DFT-r2SCAN gives trigonal Ni7Au2 [P-31m, No. 162] a mean imaginary part of the interband dielectric function from 800 to 2500 nm of 38.

DFT-r2SCAN gives triclinic Pd2Au6Ga [P-1, No. 2] a mean imaginary part of the interband dielectric function from 800 to 2500 nm of 21.

DFT-r2SCAN predicts that tetragonal WFeRu2 [P4/mmm, No. 123] has a mean imaginary part of the interband dielectric function from 800 to 2500 nm of 57.

DFT-r2SCAN gives AgMo6Se8 [R-3] a mean imaginary part of the interband dielectric function from 800 to 2500 nm of 8.5.